Calculated properties

HCHO adsorbed on Ru(10-15)
functional: r2SCAN+rVV10//rev-vdW-DF2
remark: the same calculation in rev-vdW-DF2 missed its lab check on binding energies
harmonic Gibbs free energy of adsorption at 10 Pa and 200 °C: -0.82 eV
harmonic Gibbs free energy of adsorption at 10 Pa and 300 °C: -0.58 eV
harmonic Gibbs free energy of adsorption at 10 Pa and 400 °C: -0.33 eV